Computed values

HSE06-D3(BJ)//r2SCAN+rVV10 with a ωB97M-V cluster correction gives the reaction O-InMe2* + tBuOH → O-InMe(OtBu)* + CH4 (co-reactant's ligand exchange; following O-H* + InMe3 → O-InMe2* + CH4; the grafted In is bonded to one O and one OH of the surface) on α-cristobalite SiO2(101) at a hydroxyl coverage of 4.9 nm⁻² (one OH per silanol Si) (1.63 nm² surface cell) (remark: r2SCAN+rVV10 missed its lab check on barriers) a reaction barrier with respect to the adsorbed initial state of 1.36 eV, a transition state energy ETS referenced to the non-interacting reactants of 0.33 eV and a transition-state energy relative to the adsorbed products of 1.56 eV.
rev-vdW-DF2//r2SCAN+rVV10 predicts that the reaction O-H* + O-Ta(NMe2)4* → (O)2Ta(NMe2)3* + HNMe2 (later ligand exchange; following O-H* + Ta(NMe2)5 → O-Ta(NMe2)4* + HNMe2; the grafted Ta is bonded to one O of the surface) on hydroxylated α-Al2O3(0001), with 15.3 bridging OH per nm² (1.37 nm² cell) (remark: r2SCAN+rVV10 missed its lab check on barriers; a lower path may exist) has an activation energy Ea of 0.58 eV and a transition-state energy relative to the adsorbed products of 1.31 eV.
HSE06-D3(BJ)//r2SCAN+rVV10 gives the reaction P(SiH3)3(g) → P(SiH3)2* + SiH3* (dissociative adsorption) at the two atoms of one dimer (bare Ge and bare Ge) on Ge(001)-(2×1):H surface, apart from the reacting sites (surface cell area 2.56 nm²) (remark: r2SCAN+rVV10 missed its lab check on barriers) an energy barrier measured from the adsorbed state of 0.61 eV, a relative energy of the transition state (zero = separated reactants) of -1.10 eV and an energy barrier of the reverse step of 1.32 eV.
r2SCAN+rVV10 gives the etch step (*Si)3Si(OH) + HF(g) → (*Si)2SiF(OH) + *SiH (HF breaking the Si-Si back bond) on Si(111) surface with each topmost Si atom capped by a single OH (1.15 nm² supercell) (remark: this method missed its lab check on barriers) an activation energy Ea with respect to the adsorbed reactant state of 1.77 eV, a transition state energy ETS referenced to the free reactants of 0.95 eV and an Ea (reverse) of 1.77 eV.
HSE06-D3(BJ)//r2SCAN+rVV10 predicts that the ligand transfer O* + Hacnac → O-H* + acnac* (acnac = 4-iminopent-2-en-2-olate), which hands acnac to a top Sn atom (originally bonded to 5 O) on bare rutile SnO2(110) (1.29 nm² cell) (remark: not checked against measurements; sensitive to the slab's thickness) has an energy barrier from the adsorbed state of 0.26 eV, an apparent activation barrier relative to the separated reactants of -2.42 eV and an Eb,rev of 0.59 eV.
HSE06-D3(BJ)//r2SCAN+rVV10 with a ωB97M-V cluster correction predicts that the etch step (*N)2(*NH)Si(SH) + HF(g) + H2O(g) → (*N)2(*NH)SiF + H2O(g) + H2S(g) (HF replacing SH, with H2O as the proton's relay) on β-Si3N4(0001) with 6.0 NH2 and 6.0 NH per nm² (1.50 nm² cell) (remark: r2SCAN+rVV10 missed its lab check on barriers; a barrierless path may exist; a higher saddle may lie on the way) has an activation energy Ea with respect to the adsorbed reactant state of 2.04 eV.
ωB97M-V//r2SCAN+rVV10 predicts that the ligand transfer F* + BFCl2 → Cl* + BF2Cl, which hands Cl to a top Zn atom (originally bonded to 4 F and 1 O) on fluorinated wurtzite ZnO (10-10) surface with an F coverage of 11.9 nm⁻² (surface unit cell of 1.34 nm²) (remark: r2SCAN+rVV10 missed its lab check on barriers; a barrierless path may exist; the surface is metastable, as it has a lower form) has an energy barrier from the adsorbed state of 0.06 eV, an apparent activation barrier relative to the separated reactants of -1.02 eV, an ETS − E_products(ads) of 1.08 eV and a max_(i<j) (Ej − Ei) along the reaction path, including desorption of 0.93 eV.
RPBE//r2SCAN+rVV10 gives the reaction GeH4(g) + Cl* → GeH3* + HCl(g) (exchange with a surface group; the two bonds swap partners) at a surface Sn atom next to Ge on Cl-covered Ge(001)-2×1 (2.56 nm² cell) (remark: not checked against measurements) an energy barrier measured from the adsorbed state of 1.74 eV, a relative energy of the transition state (zero = separated reactants) of 2.07 eV, a barrier for the back reaction of the adsorbed products of 1.33 eV and a ΔE‡_overall, largest rise from any state to a subsequent one, desorption step included of 2.07 eV.
HSE06-D3(BJ)//r2SCAN+rVV10 predicts that the reaction C2H4(g) → C2H4* (addition to dangling bonds; one C atom bonds to each site) at two top atoms that face each other across a trough (bare Ge and bare Ge) on H-covered Si(110) surface, apart from the reacting sites (surface cell area 1.25 nm²) (remark: r2SCAN+rVV10 missed its lab check on barriers) has an energy barrier measured from the adsorbed state of 0.22 eV, a relative energy of the transition state (zero = separated reactants) of -0.29 eV, an energy barrier of the reverse step of 2.09 eV and a max(Ej − Ei) over all states i and later states j of the reaction path of 0.22 eV.
r2SCAN+rVV10 predicts that the etch step CH3F(g) → CH3 (on 2 Cu) + F (on 2 Cu) (CH3F breaking its C-F bond) on bare Cu(110) (1.08 nm² cell) (remark: not checked against measurements; its electronic state is in doubt) has an energy barrier from the adsorbed state of 1.13 eV, an apparent activation barrier relative to the separated reactants of 0.78 eV, an Eb,rev of 2.13 eV and a largest cumulative energy rise between any state and a later one on the reaction pathway of 1.13 eV.
r2SCAN+rVV10 gives the reaction O-InMe2* + N2O → O-InMe(OMe)* + N2 (oxidant's insertion; following O-H* + InMe3 → O-InMe2* + CH4; the grafted In is bonded to one O and one OH of the surface) on hydroxylated bixbyite In2O3(111), with 3.4 bridging OH per nm² (1.78 nm² surface cell) (remark: not checked against measurements) a reaction barrier with respect to the adsorbed initial state of 2.12 eV, a transition state energy ETS referenced to the non-interacting reactants of 1.70 eV, a transition-state energy relative to the adsorbed products of 4.44 eV and an effective activation barrier E_eff (maximum height of any state above any preceding state, desorption included) of 2.12 eV.
ωB97M-V//r2SCAN+rVV10 predicts that the ligand transfer F* + SiBr4 → Br* + SiFBr3, which hands Br to a top Hf atom (originally bonded to 5 F and 3 O) on fluorinated (-111)-oriented slab of monoclinic HfO2 with 18.3 × 10¹⁴ fluorine atoms per cm² (surface unit cell of 1.31 nm²) (remark: r2SCAN+rVV10 missed its lab check on barriers; a higher saddle may lie on the way; a lower path may exist; the starting site has a lower form; the surface is metastable, as it has a lower form) has an energy barrier from the adsorbed state of 1.09 eV, an apparent activation barrier relative to the separated reactants of 0.53 eV and an ETS − E_products(ads) of 0.54 eV.
rev-vdW-DF2//r2SCAN+rVV10 gives the reaction O-H* + SiH2Cl2 → O-SiH2Cl* + HCl (first ligand exchange) on m-ZrO2(-111) surface hydroxylated with 4.5 bridge-bonded OH per nm² (surface cell area 1.33 nm²) (remark: r2SCAN+rVV10 missed its lab check on barriers; a higher saddle may lie on the way; the saddle covers only part of the step) an energy barrier measured from the adsorbed state of 0.46 eV, a relative energy of the transition state (zero = separated reactants) of -1.04 eV and a ΔE‡_overall, largest rise from any state to a subsequent one, desorption step included of 1.42 eV.
r2SCAN+rVV10 predicts that the etch step *Ga + *OH + HF(g) + NH3(g) → *Ga-F + H2O(g) + NH3(g) (HF turning OH into H2O, with NH3 as the proton's relay) on (0001)-oriented GaN whose top Ga sites are 75% OH-covered and otherwise H2O-covered (surface unit cell of 1.05 nm²) (remark: not checked against measurements; a barrierless path may exist; a higher saddle may lie on the way; the polar slab has an unscreened field; the saddle covers only a later part of the step; the saddle may be that of another motion; the surface is metastable, as it has a lower form) has a barrier height above an intermediate of 0.37 eV, an apparent activation barrier relative to the separated reactants of -1.23 eV and a max_(i<j) (Ej − Ei) along the reaction path, including desorption of 1.44 eV.
RPBE//r2SCAN+rVV10 predicts that the reaction PH3(g) → PH2* + H* (dissociative adsorption; PH2 goes to the Ga atom and H to the N atom) at two bonded surface atoms (bare Ga and bare N) on clean GaAs(110) (1.35 nm² cell) (remark: r2SCAN+rVV10 missed its lab check on barriers) has an energy barrier measured from the adsorbed state of 0.91 eV, a relative energy of the transition state (zero = separated reactants) of 0.70 eV and an energy barrier of the reverse step of 1.76 eV.
r2SCAN+rVV10 gives the etch step *TiCl + HCl(g) → *TiCl-Cl + H (on 1 O) (HCl splitting its H-Cl bond; once the site has reacted with 1 HCl) on bare tetragonal SrTiO3(001), TiO2-ended (1.21 nm² cell) (remark: not checked against measurements; a higher saddle may lie on the way; the saddle covers only a later part of the step; the saddle may be that of another motion) an energy barrier from the adsorbed state of 0.46 eV and an apparent activation barrier relative to the separated reactants of -0.45 eV.